{"formula": "a-InGaZnO4 (cooling rate 270 K/ps)", "case": "O atom (neighbours Ga at 1.87 Å (which has 5 O), Zn at 1.90 Å (4 O), In at 2.05 Å (6 O)), defect-free, quenched sample 5, rearranged to a lower-energy structure, broadened by 1 eV, energy axis aligned to the experimental ZnO peak", "xc": "r2SCAN with a full core hole", "remark": "such values missed their lab check; a learned potential made the glass", "onset of the O K-edge absorption (where the cross-section reaches 0.25 Mb) [eV]": 532.50, "centroid of the O K-edge absorption (over 528 to 548 eV) [eV]": 538.67, "peak energy of the O K-edge absorption (1st of 3 peaks) [eV]": 534.5, "peak energy of the O K-edge absorption (2nd of 3 peaks) [eV]": 538.3, "peak energy of the O K-edge absorption (3rd of 3 peaks) [eV]": 541.4}
{"formula": "thermal ALD of CuAl on Al/Cu-terminated η2-CuAl(001) (axes b < c < a) from [Cu(iPr-amd)]2, then Al(C2H5)3", "case": "doses: 10 Pa for 2 s then 100 Pa for 10 s, with 5 s purges, iPr-amd: N,N'-diisopropylacetamidinate", "xc": "a mean-field microkinetic model on RPBE//rev-vdW-DF2 (worse than guessing on published processes)", "remark": "this model missed its lab check; growth from the precursor alone may be false; the precursor already loosens a ligand as it lands; the model has no sink for the precursor's carbon, so any that stays limits growth; no growth of CuAl, with solid C favoured; that may be false, as this functional puts deposition too far uphill; the co-reactant alone keeps depositing its own metal", "net Al growth per cycle (300 °C) [atoms/nm²]": 0.00, "net Cu growth per cycle (300 °C) [atoms/nm²]": 0.00, "net Al growth per cycle (400 °C) [atoms/nm²]": 0.062, "net Cu growth per cycle (400 °C) [atoms/nm²]": 0.011}
{"formula": "4H-SiC (P63mc) with a substitutional Ti concentration of 3.0×10²¹/cm³ (6.25% of C lattice sites)", "case": "charge-neutral periodic doping, quasicubic site bonded to 4 silicon atoms, cell fixed to the undoped r2SCAN lattice, dopant site symmetry m, no spin-orbit interaction", "xc": "r2SCAN", "remark": "not checked against measurements; the structure may be peculiar to so small a cell", "mean energy of the Ti d level in the conduction band (above the valence band edge) [eV]": 3.93, "bottom of the Ti d level in the conduction band (above the valence band edge) [eV]": 2.70, "top of the Ti d level in the conduction band (above the valence band edge) [eV]": 6.72, "filling of the Ti d level in the conduction band [%]": 0.0, "share on Ti of the Ti d level in the conduction band [%]": 42}
{"formula": "a-SiC:H (42 at.% H, Si40C44H60)", "case": "reaction Si-H + H2S → Si-SH + H2 of one molecule with one Si-H bond, reaction at the bond whose TS lies lowest of those examined", "xc": "PBE0-D3(BJ) on r2SCAN+rVV10 geometries", "remark": "barely checked against measurements; the glass is a bond-switching model; probably about 0.2 eV too low, to judge by coupled cluster on molecules", "activation barrier (from the molecule's lowest state beside the bond) [eV]": 1.54}
{"formula": "WC", "sg": "P-6m2", "case": "free-standing 1.28 nm thick (0001) film, 9 atomic layers, both faces W-terminated, with 6.8 F atoms/nm² adsorbed in an ordered layer on the top face", "xc": "r2SCAN", "remark": "this method missed its lab check on elements' work functions", "work function (mean of the top and bottom faces) [eV]": 4.58}
{"formula": "Cu-decorated Σ9 (221)[1-10] symmetric tilt grain boundary in fcc Ir", "case": "solute coverage 1.13 atoms/nm²", "xc": "RPBE", "remark": "the same calculation in r2SCAN missed its lab check", "segregation energy from its most stable site in bulk Ir (negative if bound) (most stable site) [eV]": -0.21}
{"formula": "Cu(P(CH3)3)(acac) adsorbed on Al-terminated θ-CuAl2(001) precovered with 2.7 CH3CH(CH2)CH3 per nm²", "case": "1.83 nm² cell, acac: acetylacetonate", "xc": "rev-vdW-DF2", "remark": "the surface itself rearranges; a bond is so stretched that an adsorbate may be little more than its pieces; the layer rearranges into a higher form than its reference, and a lower one may exist; an adsorbed state may be short-lived; it may split as it lands; the search may have missed a lower arrangement of the layer", "longest C-P bond length within the adsorbate [Å]": 1.84}
{"formula": "bare, unpassivated (110) GaAs", "case": "I atom (bonded to Ga of the surface) of reacted SiH2I2 (split into H2ISi (on As) and I (on Ga)), surface concentration Γ = 0.74 nm⁻²", "xc": "r2SCAN ΔSCF on r2SCAN+rVV10 geometries", "remark": "its lab check passed, but had no case like this; other products may be lower", "core-level I 3d5/2 binding energy (from the vacuum level of the adsorbate-free surface, calibrated to one measured line) [eV]": 623.91}
{"formula": "α-quartz SiO2(10-10) with 7.6 vicinal silanols per nm²", "case": "Cl atom (bonded to Al) of intact adsorbed AlCl3, coverage 0.76 per nm²", "xc": "HSE06 ΔSCF on r2SCAN+rVV10 geometries", "remark": "its lab check passed, but had no case like this", "core-level Cl 2p3/2 binding energy (from the vacuum level of the adsorbate-free surface, calibrated to one measured line) [eV]": 204.75}
{"formula": "a single Co adatom on Al(111) with Mn in a quarter of its top layer", "xc": "r2SCAN+rVV10", "remark": "not checked against measurements; the adatom is metastable, as it's lower once it enters or rearranges the surface; the adatom is partly embedded, or the surface buckles under it; functionals disagree on its spin; the added element's arrangement is assumed", "hopping diffusion barrier in the easiest direction [eV]": 0.502, "barrier for exchange with a surface atom [eV]": 0.186}
{"formula": "ABC-type thermal ALD of CoSi2 (A = Co(acac)2, B = SiH4, C = H2) on the Co,Si-terminated CoSi2(110) surface", "case": "doses: 10 Pa for 2 s then 100 Pa for 10 s then 100 Pa for 10 s, with 5 s purges, acac: acetylacetonate", "xc": "a mean-field microkinetic model on r2SCAN+rVV10//rev-vdW-DF2 (worse than guessing on published processes)", "remark": "this model missed its lab check; the model has no sink for the precursor's carbon, so any that stays limits growth; the precursor may be bound too weakly, as this method favours another spin; saturation is unsure, as dense layers rebuild the surface; no growth of CoSi2, with solid SiO2 favoured; that may be false, as this functional puts deposition too far uphill", "net Co growth per cycle (400 °C) [atoms/nm²]": 0.00, "net Si growth per cycle (400 °C) [atoms/nm²]": 0.0054}
{"formula": "SiH3(NiPr2) adsorbate on a bare β-Si3N4(0001) slab", "case": "coverage 0.67 per nm², reacted: split into SiC6H14N (on N and Si), H (on Si) and 2 × H (on N), 1 Si-H and 2 C-H bonds opened", "xc": "RPBE-D3//r2SCAN+rVV10", "remark": "not checked against measurements; the surface is metastable, as it has a lower form; other products may be lower", "reactive adsorption energy from the gas (negative if exothermic) [eV]": -6.55}
{"formula": "bare rutile GeO2(110)", "case": "etch step *GeBr2 + HBr(g) → *GeBr2-Br + H (on 1 O) (HBr splitting its H-Br bond; once the site has reacted with 2 HBr), 1.07 nm² cell", "xc": "HSE06-D3(BJ)//r2SCAN+rVV10", "remark": "not checked against measurements; sensitive to the slab's thickness", "activation barrier (from the adsorbed state) [eV]": 1.14, "transition-state energy (relative to the separated reactants) [eV]": 0.58, "overall barrier (largest rise from any state to a later one) [eV]": 1.14}
{"formula": "NbSi2", "sg": "P6222", "case": "In on Si's site", "xc": "r2SCAN", "Bader charge of In [e]": 0.03, "magnetic moment of In [μB]": 0, "relaxation volume [Å³]": 9.6, "shortest In-Si distance [Å]": 2.66, "shortest In-Nb distance [Å]": 2.72}
{"formula": "surface reaction SiCl4(ad) → SiCl3(ad) + Cl(ad) on the Si termination of tetragonal WSi2(112) in the presence of preadsorbed Si (14.5 atoms per nm²)", "case": "slab cell with a surface area of 1.24 nm²", "xc": "harmonic transition-state theory on RPBE//rev-vdW-DF2", "remark": "an adsorbed state may be short-lived; the search may have missed a lower arrangement of the layer; the saddle is mainly another motion than the bond's breaking; the reactant is unbound in this method, so this means little", "log10 of the forward rate constant in s⁻¹ (200 °C)": 5.3, "log10 of the forward rate constant in s⁻¹ (300 °C)": 6.5, "log10 of the forward rate constant in s⁻¹ (400 °C)": 7.4}
{"formula": "MgZnO2 (space group 26, Pmc2₁) with an Sb concentration of 6.6×10²⁰ cm⁻³ on Mg sites (3.12% of them)", "case": "ordered-alloy model without spin-orbit coupling, periodic arrangement of neutral dopant atoms, undoped bulk r2SCAN cell dimensions", "xc": "LAK on r2SCAN geometries", "remark": "the same calculation in HSE06 missed its lab check", "calculated change in the band gap (undoped host with as many electrons in jellium) [eV]": -0.004, "rise of the absorption edge (undoped host with as many electrons in jellium) [eV]": 0.742, "optical effective mass (undoped host with as many electrons in jellium) [m_e]": 0.440, "unscreened plasma energy (undoped host with as many electrons in jellium) [eV]": 1.44}
{"formula": "zinc-blende InP", "sg": "F-43m", "case": "N on P's site next to P on In's site, charge +1, spin 1/2, about C3v symmetry, nucleus: In with 1 N at 2.21 Å and 3 P at 2.56 to 2.58 Å, 2.21 Å from the atom with the most spin, mean of 3 alike", "xc": "r2SCAN on HSE06 geometries", "remark": "this charge is never the stable one; the isotropic part lacks core polarization; in a test radical the isotropic part was over 25% off the all-electron value", "isotropic ¹¹⁵In hyperfine coupling a [MHz]": -148, "axial ¹¹⁵In hyperfine coupling b (A∥ = a + 2b) [MHz]": -4.60}
{"formula": "hydroxylated m-HfO2(-111) slab with 2.3 singly coordinated and 2.3 bridge-bonded OH groups per nm² of surface", "case": "O atom (bonded to C and Ti; one of 2 alike) of intact adsorbed Ti(OiPr)4, surface concentration Γ = 0.57 nm⁻²", "xc": "PBEsol ΔSCF on r2SCAN+rVV10 geometries", "remark": "not checked against measurements", "core-level O 1s binding-energy shift (relative to O bonded to C and Ti in gaseous Ti(OiPr)4) [eV]": -0.29}
{"formula": "Ge(111), with one H on each top Ge atom", "case": "etch step (*Ge)SiH(OH)2 + HF(g) → *GeH + SiHF(OH)2(g) (HF breaking the last Si-Ge back bond), 1.25 nm² cell", "xc": "HSE06-D3(BJ)//r2SCAN+rVV10 with a ωB97M-V cluster correction", "remark": "not checked against measurements", "adsorption energy before reaction (negative if bound) [eV]": -0.43, "reaction energy (from the separated reactants to the separated products) [eV]": -1.21, "reaction energy (from the separated reactants to the adsorbed products, before desorption) [eV]": -1.42, "desorption energy of the gaseous product [eV]": 0.21}
{"formula": "Ge-Si bond oxidation in an aqueous medium with HO2⁻ as the oxidant (SiGe represented by a GeH(GeH3)2-SiH3 cluster)", "case": "extra explicit H2O: 3, etchant: 1 mol/L, reaction type: multistep oxidation", "xc": "r2SCAN-D4/SMD//B3LYP-D4", "remark": "this method missed its lab check; the change with temperature is unreliable; ωB97M-V's barriers for Ge and SiGe are far above those from measured etch rates", "log10 of the Eyring rate per bond in s⁻¹ (80 °C, 1 mol/L of etchant)": 6.7}
{"formula": "O-vacancy defect with H and F added, near the a-HfO2/a-SiO2 heterointerface", "case": "d_int = 0.3 Å (in a-HfO2, from interface #1)", "xc": "HSE06", "remark": "one site in one model; a lower structure may be missing; not checked against measurements", "binding energy (positive if bound) relative to a free H atom and a free F atom (charge +2 before and after) [eV]": 7.61, "binding energy (positive if bound) relative to a free H atom and a free F atom (Fermi level at the VBM of amorphous HfO2) [eV]": 7.61, "binding energy (positive if bound) relative to a free H atom and a free F atom (Fermi level at mid-gap of amorphous HfO2) [eV]": 7.61}
{"formula": "Nb-substituted perovskite KTaO3 (1 Nb on Ta sites per 8 formula units)", "case": "SG R3m, relaxed to stress = 0, a_pc ≤ b_pc ≤ c_pc, 1 domain, 0 K, const. strain", "xc": "PBEsol", "remark": "the same calculation in r2SCAN+rVV10 missed its lab check; functionals disagree on whether it's polar; the soft mode is very sensitive to the pseudopotentials; seems to include a switch that may be irreversible; the cell is polar, so this may be a frozen ferroelectric's response", "permittivity between fields of ±1 MV/cm (along c)": 176, "polarization induced by 1 MV/cm (along c, in the stiffer sense) [μC/cm²]": 10.54, "energy density stored at 1 MV/cm (along c, in the stiffer sense) [J/cm³]": 4.07, "polarization induced by 1 MV/cm (along c, in the softer sense) [μC/cm²]": 20.50, "energy density stored at 1 MV/cm (along c, in the softer sense) [J/cm³]": 3.98}
{"formula": "iron-doped 2H-WS2 (P63/mmc) at a doping level of 7.7×10²⁰ atoms/cm³ (4.17% W-site substitution)", "case": "bulk layered crystal, neutral dopants (q = 0) in a periodic array, cell vectors fixed at the undoped r2SCAN+rVV10 lattice, site symmetry -6m2, no spin-orbit interaction", "xc": "TASK on r2SCAN+rVV10 geometries", "remark": "not checked against measurements; another form is close in energy, and other methods may prefer it; the valence band edge is ill-defined", "mean energy of the second-lowest minority-spin Fe d level in the conduction band (above the valence band edge) [eV]": 2.16, "bottom of the second-lowest minority-spin Fe d level in the conduction band (above the valence band edge) [eV]": 2.08, "top of the second-lowest minority-spin Fe d level in the conduction band (above the valence band edge) [eV]": 2.20, "filling of the second-lowest minority-spin Fe d level in the conduction band [%]": 0.0, "share on Fe of the second-lowest minority-spin Fe d level in the conduction band [%]": 45}
{"formula": "the reactant complex of the gas-phase protolysis Cu(hfac)(cod) + HCl → Cu(cod)Cl + Hhfac", "case": "singlet; Hhfac: hexafluoroacetylacetone (enol), cod: 1,5-cyclooctadiene, hfac: hexafluoroacetylacetonate", "xc": "r2SCAN-D4//ωB97X-D3(BJ)", "remark": "not checked against measurements", "enthalpy at 298 K relative to the separated reactants [kJ/mol]": -28.7}